According to GGA-PBEsol, trigonal intermetallic BaLa₁₁ in P3̄m1 has a shear modulus of 18 GPa and a Young's modulus E of 43 GPa.
At the r2SCAN+rVV10 level, NaSr2Zr4Zn12 in R3m shows a shear modulus of 29 GPa and a Young's modulus E of 71 GPa.
According to r²SCAN, GaSiAs in Imm2 has a shear modulus of 54 GPa and a Young's modulus E of 132 GPa.
According to r²SCAN, trigonal ordered MgSn₀.₅Ge₂.₅Se₆ in P312 has a shear modulus of 15 GPa and a Young's modulus E of 37 GPa.
According to r²SCAN, tetragonal magnesium mercury zinc oxide (Mg₂₄HgZn₇O₃₂) in P4̄2m has a shear modulus of 110 GPa and a Young's modulus E of 271 GPa.
According to r²SCAN, Hf2TiSi2 in P4/mbm has a shear modulus of 107 GPa and a Young's modulus E of 260 GPa.
At the r2SCAN+rVV10 level, trigonal tin vanadium bromide (SnV₂Br₆) in P3̄1c shows a shear modulus of 6 GPa and a Young's modulus E of 18 GPa.
At the r2SCAN+rVV10 level, monoclinic Sr₂BaGeI₂ in C2/m shows a shear modulus of 13 GPa and a Young's modulus E of 33 GPa.
According to r2SCAN+rVV10, cubic iridium telluride (IrTe₃) in Im3̄ has a shear modulus of 8 GPa and a Young's modulus E of 24 GPa.
At the r2SCAN+rVV10 level, tetragonal barium niobium oxide (Ba₂NbO₄) in I4/mmm shows a shear modulus of 56 GPa and a Young's modulus E of 148 GPa.
At the r²SCAN level, cubic PtSbTe in P2₁3 shows a shear modulus of 43 GPa and a Young's modulus E of 113 GPa.
According to r²SCAN, L10 PtZn in P4/mmm has a shear modulus of 72 GPa and a Young's modulus E of 193 GPa.
At the r²SCAN level, trigonal strontium magnesium arsenide (Sr₂Mg₇As₆) in P3̄1m shows a shear modulus of 36 GPa and a Young's modulus E of 89 GPa.
At the r²SCAN level, Ba17Hf18N36 in P4mm shows a shear modulus of 41 GPa and a Young's modulus E of 109 GPa.
At the r²SCAN level, paolovite (SnPd₂) shows a shear modulus of 22 GPa and a Young's modulus E of 63 GPa.
At the r²SCAN level, monoclinic ZrTe₂O₈ in C2/c shows a shear modulus of 89 GPa and a Young's modulus E of 223 GPa.
At the r²SCAN level, monoclinic gadolinium ruthenium tantalum oxide (Gd₈RuTa₇O₃₂) in C2 shows a shear modulus of 75 GPa and a Young's modulus E of 193 GPa.
According to r2SCAN+rVV10, tetragonal intermetallic CsPd₄Ga₃ in P4/mmm has a shear modulus of 24 GPa and a Young's modulus E of 61 GPa.
According to r²SCAN, tetragonal lead titanium technetium oxide (Pb₁₂Ti₁₁TcO₃₆) in P4mm has a shear modulus of 47 GPa and a Young's modulus E of 118 GPa.
At the r2SCAN+U level, Sr7CrTa4V4O24 in Pc shows a shear modulus of 92 GPa and a Young's modulus E of 232 GPa.
At the r2SCAN+U level, triclinic chromium titanium oxide (Cr₂Ti₂O₇) in P1̄ shows a shear modulus of 102 GPa and a Young's modulus E of 263 GPa.
According to r2SCAN+rVV10, rhombohedral intermetallic Sr₄Au₇ in R3̄m has a shear modulus of 18 GPa and a Young's modulus E of 50 GPa.
At the r²SCAN level, monoclinic indium tungsten nitride (In₁₈WN₂₀) in P2₁/m shows a shear modulus of 51 GPa and a Young's modulus E of 135 GPa.
At the r²SCAN level, tetragonal strontium iron oxide (Sr₂FeO₄) in I4/mmm shows a shear modulus of 71 GPa and a Young's modulus E of 179 GPa.